DFT results

With r2SCAN meta-GGA, we obtain for interstitial carbon neighboring a silicon antisite on the carbon site in 4H-SiC (4H polytype, charge 0, C1 symmetry, local vibrational mode: the 2nd highest of 3) (remark: may lie within the host's longitudinal optical band) a ¹²C→¹³C isotope shift of the harmonic frequency for the defect's C atom of -18.5 1/cm and a harmonic frequency shift on substituting ¹³C for ¹²C at a neighbouring site 1.48 Å from the defect C atom of -12.0 1/cm. With r2SCAN meta-GGA, we obtain for In on Si's site next to interstitial F in diamond cubic Si [Fd-3m] (charge 0, C1 but nearly Cs symmetry, local vibrational mode: the only one, mainly a stretch of Si-F) a Δω_harm (²⁸Si→³⁰Si, one Si at 1.65 Å from defect F) of -8.2 1/cm. Calculations on an interstitial nitrogen atom neighboring a titanium substitutional on hafnium in m-HfO2 (charge +3, C1 symmetry, local vibrational mode: the 2nd highest of 2) with r2SCAN meta-GGA (remark: its lab check passed, but had no case like this; the structure may be metastable in r2SCAN; may lie within the host's longitudinal optical band) yield an isotopic shift in harmonic frequency on replacing the defect's ¹⁴N with ¹⁵N of -12.0 1/cm and a harmonic isotopic shift on replacing ¹⁶O with ¹⁸O at a site 1.40 Å from the defect's N of -8.3 1/cm. Calculations on a silicon substitutional on aluminum neighboring a carbon substitutional on aluminum in alpha-Al2O3 [R-3c] (charge +2, C3 symmetry, local vibrational mode: the highest of 2, 2-fold degenerate) with r2SCAN meta-GGA (remark: its lab check passed, but had no case like this) yield a ¹²C→¹³C isotope shift of the harmonic frequency for the defect's C atom of -41.0 1/cm. With r2SCAN meta-GGA, we obtain for C on Si's site next to interstitial H in beta-Si3N4 [P63/m] (charge -3, C1 symmetry, local vibrational mode: the 3rd highest of 3 found about its light atoms, a bend or wag of H across its bond to C) (remark: further local modes may be missing) a ¹²C→¹³C isotope shift of the harmonic frequency for the defect's C atom of -3.3 1/cm and an isotopic shift in harmonic frequency on replacing ¹⁴N with ¹⁵N at a site 1.53 Å from the defect's C of -2.8 1/cm. With r2SCAN meta-GGA, we obtain for an interstitial hydrogen atom neighboring a zinc substitutional on indium in bixbyite In2O3 (charge 0, C1 symmetry, local vibrational mode: the 3rd highest of 3, a bend or wag of H across its bond to O) a Δω_harm (H→D at the defect) of -271.3 1/cm, a harmonic H/D frequency ratio with the defect's H replaced by D of 1.380 and a harmonic isotopic shift on replacing ¹⁶O with ¹⁸O at a site 1.01 Å from the defect's H of -1.5 1/cm. Calculations on a zirconium substitutional on silicon neighboring a carbon substitutional on silicon in α-quartz SiO2 (charge 0, C1 symmetry, local vibrational mode: the highest of 5, in a phonon gap) with r2SCAN meta-GGA (remark: its lab check passed, but had no case like this; the structure may be metastable in r2SCAN) yield a ¹²C→¹³C isotope shift of the harmonic frequency for the defect's C atom of -16.2 1/cm. Calculations on B on Ga's site next to F on N's site in wurtzite GaN [P63mc] (charge +2, Cs symmetry, local vibrational mode: the highest of 9) with r2SCAN meta-GGA yield a Δω_harm (¹¹B→¹⁰B at defect B) of 31.2 1/cm.